Calculated properties

Calculations on BAs (F-43m) with Te on 3.12% of the As sites (1.1×10²¹ cm⁻³) (periodic array of neutral dopants, at the undoped r2SCAN lattice, no spin-orbit coupling) with LAK on r²SCAN geometries (remark: not checked against measurements) yield a theoretical bandgap of the undoped material of 1.714 eV.
With HSE06-D3(BJ)//r²SCAN+rVV10 with a ωB97M-V cluster correction, we obtain for the etch step (*O)SiF3 + HF(g) + MeOH(g) → *OH + CH3OH(g) + SiF4(g) (HF breaking the last Si-O back bond, with MeOH as the proton's relay; once the site has reacted with 2 HF) on a-SiO2 (4.1 OH/nm²) (at the Si that starts bonded to F at 1.56, F at 1.57, F at 1.57 and O at 1.60 Å, whose 1.60 Å bond breaks, 1.45 nm² cell) (remark: not checked against measurements; a better way to the gas may need less; one patch of a glass that a learned potential made; one site of one small amorphous model; the surface is metastable, as it has a lower form) an energy required to desorb both gaseous products of 1.03 eV.
With PBEsol ΔSCF on r²SCAN+rVV10 geometries, we obtain for a surface Zr atom (bonded to 6 O, and to Cl of the adsorbate; 1.3 Å below the adsorbate-free surface's top heavy atom) beside the adsorbed product of the step O-H* + AlMe2Cl → O-AlMeCl* + CH4 on OH-terminated m-ZrO2(-111) (4.5 bridging OH nm⁻²) (coverage 0.75 per nm²) (remark: its lab check passed, but had no case like this; the product may have lower forms; less sure for a transition metal in a compound) a zirconium 3d5/2 core-electron binding energy shift (ΔCEBE) from the same level in the substrate of 0.38 eV.
Calculations on vacancy-mediated migration of Nb in RhSi (Pnma) (on Rh's site, paired with a vacancy of Rh, axes b < a < c) with optB86b-vdW on r²SCAN geometries (remark: not checked against measurements; an upper bound; activation energies built on it missed their lab check) yield a diffusion barrier along [010] of 2.66 eV, an upper-bound activation energy for migration in three dimensions of 2.92 eV and a highest saddle-point energy for solute jumps, relative to the most stable solute–vacancy pair of 1.77 eV.
With r²SCAN+rVV10 on rescaled r²SCAN geometries, we obtain for F trapped at a vacancy in Au (Fm-3m) (F next to 12 Au) (remark: not checked against measurements) an Eb of interstitial F to the vacancy (no ZPE, Eb > 0 for attraction) of 1.56 eV.
With r²SCAN+rVV10, we obtain for a C atom (bonded to H, 2 C and Ru; one of 5 alike) of intact adsorbed (benzene)(1,3-cyclohexadiene)ruthenium on Ru(0001) with a quarter monolayer of atomic oxygen adsorbed at hcp hollows in a (2×2) arrangement (coverage 0.99 per nm²) (remark: partly dissociated, with a bond stretched by over 18%; at best metastable, as a reacted form is lower) a bonded C–H distance of 1.09 Å, a shortest C–C bond length of 1.42 Å, a largest bonded C–C distance of 1.43 Å, a bonded C–Ru distance of 2.13 Å and a z coordinate relative to the highest non-hydrogen atom of the slab without adsorbate of 2.3 Å.
With RPBE//rev-vdW-DF2, we obtain for the reaction ScCp2Cl* → ScCp2* + Cl* on Al/Sc-terminated Al3Sc(111) precovered with 3.4 CH3CH(CH2)CH3 per nm² (2.03 nm² cell) (remark: the barrier may be too high, as the path starts above the reactants' lowest state; the reactant is unbound in this method, so this means little) an activation energy from the adsorbed reactant of 2.08 eV.
With LAK + Landauer transport, we obtain for the B interstitial at the (111) twin boundary of MnP-type NiSi (0.88 solute atoms per nm²) (remark: the same calculation in r2SCAN missed its lab check on pure metals' clean boundaries; may not be converged) a solute-induced increase in specific grain boundary resistance of -0.040 fΩ m², an areal resistance of 1.58 fΩ m², a mean electron reflection probability of 49.0 % and a Landauer G/A of 0.3097 ×10¹⁵ S/m².
With DFT-r2SCAN, we obtain for Ca on Ga's site next to Cd on Ga's site in wurtzite GaN (P63mc) (net spin 1 μB at charge +1 and 0 μB at charge 0) (remark: the spin is unsure; may be a broken-symmetry spin state; one charge would lose its carrier to a band; depends on the cell's size; such values missed their lab check) an emission FWHM at 0 K for electron capture in charge state +1 of 0.27 eV.
With RPBE//rev-vdW-DF2, we obtain for the decomposition of adsorbed SiCl2OCH3 to adsorbed SiClOCH3 and adsorbed Cl on silicon-terminated HfSi(210) (indexed with b < c < a) an activation energy from the adsorbed reactant of 0.04 eV.
With PBEsol ΔSCF on r²SCAN geometries, we obtain for substitutional Sc on the Si site adjacent to substitutional Cl on the C site in 4H-SiC (P63mc) (4H polytype, charge +2, on the C site with 4 Si at 1.89 Å and the Si site with 4 C at 1.88 to 1.89 Å, atom: Cl with 3 Si at 2.28 Å and 1 Sc at 2.49 Å, part of the defect) (remark: such values missed their lab check, which had only other elements) a Cl 2p BE shift referenced to the chlorine-on-carbon defect with charge +3 of -0.41 eV.
With DD-PBE0 on r²SCAN+rVV10 geometries, we obtain for CaTiO3 perovskite with 2 Na on Ca sites and 1 oxygen vacancy per 8 f.u. (lowest arrangement found, stress-free, space group P1) (remark: not checked against measurements) a theoretical band gap Eg of 3.96 eV.
With ωB97M-V/SMD//B3LYP-D4 with 12 explicit outer waters and a learned potential's vibrations, we obtain for the aqueous conversion of [NbO(C2H4NO2)(C2H5NO2)(OH)2] (octahedral, singlet, ligand bound by 1 amine N and 2 carboxyl O, protonated at amine N) to [NbO(C2H4NO2)2(OH)(H2O)] (pentagonal bipyramidal, singlet, ligand bound by 2 amine N and 2 carboxyl O) (balanced by liquid water; ligand, in any protonation state: glycinate) (remark: not checked against measurements; unsure by about 10 kJ/mol) a standard Gibbs energy change (ΔG°, 25 °C) of 13.0 kJ/mol.
With RPBE, we obtain for As migration by the vacancy mechanism in θ-TaN (P-6m2) (path: the lowest for long-range travel within one plane, on N's site, paired with a vacancy of N) (remark: a rival form or path lies close; a doubtful electronic state; not checked against measurements) an activation volume for migration (positive when the barrier increases with pressure) of 2.2 Å³, a strain derivative of the migration barrier for biaxial strain in the (001) plane (tensile positive) of -100 meV/%, a min. dE_m/dε over orientations (uniaxial stress ∥ [100], tensile ε > 0) of -68 meV/% and a highest change in migration barrier per unit tensile strain over all orientations, uniaxial stress along [100] of 30 meV/%.
With transition-state theory on RPBE//r²SCAN+rVV10, we obtain for the etch step (*Ge)(*GeH)2Ge(OCH3) + HF(g) → (*Ge)(*GeH)GeF(OCH3) + *GeH2 (HF breaking the Ge-Ge chain bond) on Ge(110) surface with each topmost Ge atom bonded to one H atom (1.36 nm² cell) (remark: r2SCAN+rVV10 missed its lab check on barriers) a log10(r/s⁻¹) for barrier crossing per vacant site from the gas at 1 Torr and 25 °C of -29.2, a log10(r/s⁻¹) for barrier crossing per vacant site from the gas at 1 Torr and 250 °C of -15.4, a log10(r/s⁻¹) for barrier crossing per vacant site from the gas at 1 Torr and 600 °C of -8.0 and a log10 of the elementary-step rate constant in s⁻¹ from the adsorbed state at T = 25 °C of -21.8.
Calculations on the reaction MoH2Cp2* → MoH2(cyclo[CCHCHCHCH])(Cp)* + H* on Mo(321) precovered with 10.8 NH per nm² (1.67 nm² cell) with RPBE//rev-vdW-DF2 yield an Ea,app (from the gas-phase reactant) of 3.19 eV.
With DFT-r2SCAN, we obtain for an excess Ir atom in non-crystalline GeS2 (charge +1, mean over cells) (remark: not checked against measurements; a learned potential made the glass; the guest binds to a flaw of the glass in some cells; a lower path may be missing) a ΔE‡ for 10 Å migration from the lowest-energy site of 2.90 eV.
Calculations on (In, H) co-doped rutile TiO2 (1 Ti-site In and 1 interstitial H in 16 f.u.) (lowest arrangement found, stress-free, space group P1, the ideal rutile cell's axes a ≤ b) with DFT-PBEsol (remark: not checked against measurements; the rutile cell can't hold a distortion that may lower it) yield an a-axis length of 4.587 Å, a length of lattice vector b of 4.663 Å, a cell length c of 2.965 Å, a Vf.u. of 31.70 Å³ and a greatest deviation of any interaxial angle from 90° of 0.6 deg.
With rev-vdW-DF2, we obtain for substitutional Sn at the Ni site 4.3 Å below the Al-terminated NiAl(100) surface a Sn height above the topmost atoms of the clean surface of -4.10 Å, a displacement Δr of Sn from its nominal lattice site of 0.21 Å, a shortest Sn–Ni distance of 2.63 Å, a shortest Sn–Al distance of 2.72 Å, a net charge on tin (Bader partitioning) of -0.97 e and a max. host atom displacement of 0.47 Å.
Calculations on TiAl (P4/mmm) (L10 structure, in biaxial tension in (001), equal strains in the plane, free along its normal) with DFT-r2SCAN (remark: run without spin, though a magnetic state lies lower at the highest stress; past the first instability in r2SCAN) yield a shortest Ti–Al bond length at peak stress among bonds present in the unstrained crystal of 2.82 Å and a maximum Ti–Al bond length at peak stress (bonds as defined in the unstrained crystal) of 2.82 Å.
Calculations on Pt on a lattice site adjacent to Ge on a lattice site in Si-I (net spin 1 μB at charge +1 and 0 μB at charge 0) with DFT-HSE06 (remark: the spin is unsure; the pair isn't bound at some charges; the carrier changes its orbital on the way; such barriers missed their lab check, and real ones can be far lower) yield a Marcus activation energy for hole capture by the defect in charge state 0 of 0.06 eV.
Calculations on a Mo interstitial in zinc-blende GaAs (F-43m) (net spin 2 μB at charge +2 and 1 μB at charge +1) with DD-r²SCAN yield a (2+/+) thermodynamic transition level above the valence band edge of 0.37 eV and a (2+/+) thermodynamic transition level below the conduction band edge of 0.97 eV.
With HISS, we obtain for Au on Mg's site in MgO (Fm-3m) (net spin 0 μB at charge +3 and 1 μB at charge +2) (remark: this method missed its lab check) a (3+/2+) thermodynamic transition level above the valence band edge of 1.23 eV and a (3+/2+) thermodynamic transition level below the conduction band edge of 6.58 eV.
Calculations on MgAl2O4 (Fd-3m) (spinel structure, in tension along [110], other stresses relaxed) with DFT-r2SCAN yield a strain perpendicular to both the pulling direction and [001] at 15% axial extension of 1.2 %.
Calculations on F_i near the a-Al2O3/a-InGaZn4O7 interface (0.3 Å into the amorphous Al2O3 from interface 1, bonded to 2 Al at charge +3, bonded to 1 Al + 1 Zn at charge -1) with DFT-HSE06 (remark: one site in one model; this method missed its lab check) yield an isotropic O-17 hyperfine coupling constant of the atom with the largest spin density, charge state 0 of -52.8 MHz.
With HSE06//r²SCAN+rVV10, we obtain for bare hexagonal La2O3(0001) after exchange of 0.8 O/nm², each for 2 F (1.20 nm² cell) a vacuum level shift relative to the unmodified surface, referenced to the electrostatic potential deep in the slab of 0.03 eV.
With ωB97M-V/SMD//B3LYP-D4, we obtain for silicon–carbon bond scission by the NH2O⁻ ion in water for SiC or SiCO modeled as the cluster SiF3-CH2SiH3 (3 further explicit waters, etchant at 1 mol/L, associative path) (remark: this method missed its lab check) a gas-phase electronic term ΔE‡_gas of the Gibbs energy of activation at 25 °C of 179.3 kJ/mol, a ΔΔG‡_solv (continuum model, 25 °C) of -57.6 kJ/mol, a ΔZPE‡ at 25 °C of -4.9 kJ/mol, a thermal correction to ΔH‡ at 25 °C (ZPE not included) of -5.5 kJ/mol and a -TΔS term in the Gibbs free energy barrier at 25 °C of 16.3 kJ/mol.
With HSEsol, we obtain for substitutional F on the O site adjacent to substitutional B on the Si site in hafnon (HfSiO4) (in its lowest form at each charge) (remark: not checked against measurements) a relaxation volume in charge state 0 of -4.1 Å³, a biaxial strain coefficient of the formation energy, (001) plane, tensile strain positive, charge state q = 0 of 49 meV/%, a dE_f/dε for uniaxial stress ∥ [100] (ε > 0 in tension, q = 0, min. over orientations) of -9 meV/% and a strain sensitivity of the defect formation energy under [100] uniaxial tensile stress, signed maximum over orientations (q = 0) of 55 meV/%.
With r²SCAN ΔSCF on r²SCAN+rVV10 geometries, we obtain for a C atom (in C3H9Si; bonded to 3 H and Si; one of 3 alike) of reacted SiMe3Cl (split into C3H10OSi (with OH from the slab, with no bond to the surface) and Cl (on Zn)) on hydroxylated wurtzite ZnO(10-10), with 3.0 terminal OH, 3.0 bridging OH and 3.0 H2O per nm² (coverage 0.75 per nm²) (remark: not checked against measurements; other products may be lower) a C 1s core-level shift with respect to C bound to 3 H and Si in gaseous trimethylchlorosilane of -1.28 eV, a ΔEIS(C 1s) relative to C bonded to 3 H and Si in gaseous SiMe3Cl of -0.32 eV and a ΔBE_FS(C 1s) vs. C bonded to 3 H and Si in gas-phase (CH3)3SiCl of -0.96 eV.
Calculations on substitutional Al on the Si site adjacent to substitutional Al on the Si site in Si2N2O (Cmc21) (charge +1, spin 3/2, about C1 symmetry, nucleus: Al with 1 O at 1.68 Å and 3 N at 1.80 to 1.90 Å, part of the defect, 1.86 Å from the atom with the most spin) with DD-PBE0 on HSE06 geometries (remark: the sign means little, as η is near 1) yield a quadrupole coupling constant CQ(²⁷Al) of -10.9 MHz.
Calculations on the C6H6–MoSi2(110) adsorption system (tetragonal substrate, molybdenum/silicon surface termination) with rev-vdW-DF2 yield a longest C-C bond length in the adsorbate of 1.41 Å.
Calculations on the H3PO4-aided B-O hydrolysis step in the aqueous etching of borosilicate glass (cluster model B(OH)F-OSi(OH)3) (3 further explicit waters, etchant at 1 mol/L, associative path) with PBE0-D3(BJ)/SMD//B3LYP-D4 (remark: this method missed its lab check; the change with temperature is unreliable; rough, as its top isn't a saddle) yield a decadic logarithm of the Eyring–Polanyi rate per bond in s⁻¹ at 80 °C with etchant at 1 mol dm⁻³ of 5.6 and a decadic logarithm of the Eyring–Polanyi rate per bond in s⁻¹ at 160 °C with etchant at 1 mol dm⁻³ of 4.9.